r²SCAN+SOC gives holes in ordered Sr0.5Ca0.5Ga2O4 in Imm2, #44 a (S²σ/τ)_max at T = 300 K of 8.6 ×10¹⁰ W/(m K² s), a (S²σ/τ)_max at T = 600 K of 9.8 ×10¹⁰ W/(m K² s) and a (S²σ/τ)_max at T = 900 K of 10 ×10¹⁰ W/(m K² s). r²SCAN gives TeSe2O6 in P2_1/c, #14 a distance to the convex hull of 72 meV atom⁻¹, a cohesive energy Ec of 3.47 eV/atom, a ρ of 4.28 g/cm^3 and a spin-orbit-corrected formation energy per atom of -0.752 eV/atom. r²SCAN predicts that Ca4LiB3N6 in Im-3m, #229 has a Li RMS displacement per axis at 0 K of 0.087 Å, a Ca RMS displacement per axis at 0 K of 0.049 Å, a B RMS displacement per axis at 0 K of 0.058 Å and a N RMS displacement per axis at 0 K of 0.062 Å. r²SCAN+SOC predicts that electrons in ZnCaSrN2 in I4mm, #107 (remark: The undoped crystal's own electrons and holes change the coefficient by 10 μV/K or more up to 10¹⁸ per cm³ at 900 K, and the second set's often at heavier doping and lower temperature too. Those values hang on the gap, and on giving electrons and holes the same relaxation time. r2SCAN usually makes a gap too narrow. HSE06 gives these bands a gap of 1.68 eV) has a S (300 K, doping 1e+18 cm⁻³) of -621 μV/K, a S (300 K, doping 1e+19 cm⁻³) of -428 μV/K, a S (300 K, doping 1e+20 cm⁻³) of -256 μV/K and a S (300 K, doping 1e+21 cm⁻³) of -104 μV/K. HSE06+SOC gives CuAsO3 in R-3 a σaa/τ at zero doping and T = 600 K of 0.012 ×10¹⁸ per Ω m s, a σaa/τ at zero doping and T = 900 K of 0.27 ×10¹⁸ per Ω m s, an intrinsic electrical conductivity in the c direction divided by the relaxation time at 600 K of 0.0087 ×10¹⁸ per Ω m s and an intrinsic electrical conductivity in the c direction divided by the relaxation time at 900 K of 0.19 ×10¹⁸ per Ω m s. r²SCAN predicts that Ba2YCu3O7 in Pmmm has a percent change in lattice parameter a per 1% change in volume of 0.23, a percentage b-axis strain at 1% volumetric strain of 0.20 and a percentage change in lattice constant c for a volume change of 1% of 0.56. r²SCAN gives Cd2GeP4 in Pnma (at 600 K) a grain-interior phonon thermal conductivity parallel to a at 100 nm grain size of 0.88 W/m-K, a lattice thermal conductivity κL of an individual 100 nm crystallite along the b axis of 2.4 W/m-K and a lattice thermal conductivity κL of an individual 100 nm crystallite along the c axis of 1.2 W/m-K. r²SCAN predicts that ordered Mg0.5Hg0.5S in P3m1, #156 has a hole Fröhlich mass of 0.87 m_0 and a Frohlich mass (electron) of 0.15 m_0.